Simulation summary

(101) surface of α-cristobalite SiO2 with 4.9 Q³ silanols per nm², reaction Sn-O-H* + ZrCl4 → Sn-O-ZrCl3* + HCl (next cycle's ligand exchange; following O-H* + SnCl4 → O-SnCl3* + HCl and then O-SnCl3* + H2O → O-SnCl2(OH)* + HCl and then O-SnCl2(OH)* + H2O → O-SnCl(OH)2* + HCl and then O-SnCl(OH)2* + H2O → O-Sn(OH)3* + HCl; the grafted Sn is bonded to one O and one OH of the surface), computational cell spanning 1.63 nm^2 by HSE06-D3(BJ)//r2SCAN+rVV10 (remark: the starting surface has a lower form) → lowest unoccupied level of the slab (after the step, with any gaseous product gone, relative to vacuum) -3.39 eV
Si(100)-(2×1), with one H on each dimer atom, reaction Si-H* + InEt3 → Si-InEt2* + C2H6 (ligand exchange on a hydrogen-ended surface), 1.18 nm² cell by HSE06-D3(BJ)//r2SCAN+rVV10 (remark: its k-points omit Γ, so the gap may be too wide) → lowest unoccupied level of the slab (after the step, with any gaseous product gone, relative to vacuum) -3.11 eV
hydroxylated monoclinic-phase HfO2(001) at 7.6 bridging OH per nm², reaction O-H* + O-SiH(NMe2)2* → (O)2SiH(NMe2)* + HNMe2 (later ligand exchange; following O-H* + SiH(NMe2)3 → O-SiH(NMe2)2* + HNMe2; the grafted Si is bonded to one O of the surface), computational cell spanning 1.06 nm^2 by HSE06-D3(BJ)//r2SCAN+rVV10 → lowest unoccupied level of the slab (after the step, with any gaseous product gone, relative to vacuum) -1.31 eV
H-terminated Ge(111) (one H per surface Ge atom), etch step (*Ge)GeH(OH)2 + HCl(g) → *GeH + GeHCl(OH)2(g) (HCl breaking the last Ge-Ge back bond), lateral cell size: 1.25 nm² by r2SCAN+rVV10 (remark: its k-points omit Γ, so the gap may be too wide) → lowest unoccupied level of the slab (after the step, with any gaseous product gone, relative to vacuum) -3.20 eV
otherwise clean GaN(11-20), reaction N2H4(g) + H* → N2H3* + H2(g) (exchange with a surface group; the molecule's H atom bonds to the surface group's H atom, and the rest of the molecule stays on the surface) at a surface Ga atom, computational cell spanning 1.14 nm^2 by HSE06-D3(BJ)//r2SCAN+rVV10 (remark: its k-points omit Γ, so the gap may be too wide) → lowest unoccupied level of the slab (after the step, with any gaseous product gone, relative to vacuum) -2.30 eV
otherwise H-covered Si(001)-2×1, with its top layer of Ge, reaction GeH2C4H9* → GeH3* + CH2C(CH3)2(g) (β-hydride elimination; the group's β H atom goes to the Ge atom that bore the alkyl) at the two atoms of one dimer (Ge-GeH2C4H9 and Ge-H), computational cell spanning 2.36 nm^2 by HSE06-D3(BJ)//r2SCAN+rVV10 (remark: its k-points omit Γ, so the gap may be too wide) → lowest unoccupied level of the slab (after the step, with any gaseous product gone, relative to vacuum) -3.07 eV
hydroxylated α-Al2O3 (0001) with a bridging OH density of 15.3 nm⁻², reaction O-H* + O-Al(OMe)2* → (O)2Al(OMe)* + MeOH (later ligand exchange; following O-H* + Al(OMe)3 → O-Al(OMe)2* + MeOH; the grafted Al is bonded to one O and two OH of the surface), computational cell spanning 1.37 nm^2 by HSE06-D3(BJ)//r2SCAN+rVV10 → lowest unoccupied level of the slab (after the step, with any gaseous product gone, relative to vacuum) -0.88 eV
(2×1) phase of H-capped Si(001), neutral In atom on Si's site, computational cell spanning 2.36 nm^2 by r2SCAN+rVV10 (remark: its k-points omit Γ, so the gap may be too wide) → lowest unoccupied level of the slab (with In in the top atomic layer, without that site's H, relative to vacuum) -3.62 eV